Calculated properties

With HSE06 on r²SCAN geometries, we obtain for a Zn atom (bonded to 4 O at 1.92 to 2.05 Å) in Ga-Zn-O in the amorphous phase (Ga:Zn at. ratio 1:1) (defect-free, quenched sample 6) (remark: such values missed their lab check; a learned potential made the glass) a zinc-67 quadrupolar coupling C_Q of 14.2 MHz.
With HSE06 on r²SCAN geometries, we obtain for a Zn atom (bonded to 4 O; 2.99 Å from the defect) at an O vacancy with two H 3.6 and 3.9 Å away (charge +2; as one H on metal and a hydroxyl; the missing O was bonded to 1 In and 3 Zn; the metals nearest to the vacant site are Zn at 1.7 Å, Zn at 2.2 Å, Zn at 2.2 Å, In at 2.5 Å and Zn at 3.0 Å) in amorphous indium gallium zinc oxide with an atomic ratio of In:Ga:Zn = 2:1:3 (remark: such values missed their lab check; a learned potential made the glass; the sign means little, as η is near 1) a zinc-67 quadrupolar coupling C_Q of -18.7 MHz.
Calculations on a Zn atom (bonded to 4 O; 3.67 Å from the defect) at an O vacancy (charge 0; the missing O was bonded to 4 Zn; nearest metals Zn at 1.6 Å, Zn at 1.7 Å, Zn at 1.8 Å, Zn at 2.5 Å and In at 3.0 Å) in In-Zn-O in the amorphous phase (In:Zn at. ratio 1:5) with DFT-r2SCAN (remark: such values missed their lab check; a learned potential made the glass; it may ionize in a larger cell) yield a zinc-67 quadrupolar coupling C_Q of 14.6 MHz and an EFG asymmetry parameter η of 0.80.